Simulation summary

At the PBEsol level, interstitial O at an asymmetric Σ33 GB in bcc Mo, 33.6° (-2 -13 5)/(-3 -3 2) (site at rank 37 of 90 in descending stability according to a machine-learned interatomic potential, solute atoms per area 0.72 nm⁻²) (remark: not checked against measurements) shows a solute energy relative to that at its most favourable site in bulk Mo (negative values indicate a segregation tendency) of -1.85 eV.